ErS in contact with diamond(111) / DFT (r2SCAN) / specific interfacial energy: 3.24 J/m²
Fm-3m InTe(100) on I4/mmm Ca4Sb2O(001) / r2SCAN+rVV10 (remark: this method failed a lab check: work of separation) / work per unit area to separate the interface into two free surfaces: 0.49 J/m²
film of cubic InSb(110) on Th3P4-type Th₃Sb₄(110) / r2SCAN+rVV10 with HSE06 band edges / valence band offset Ev(InSb) − Ev(Th₃Sb₄): -0.02 eV / conduction band offset Ec(InSb) − Ec(Th₃Sb₄): -0.07 eV
interface of KNbO₃ with SrHfO₃ grown on KNbO₃(001) / a dielectric-dependent hybrid+SOC (remark: this method failed a lab check: barrier for electrons) / conduction band offset Ec(SrHfO₃) − Ec(KNbO₃): 3.054 eV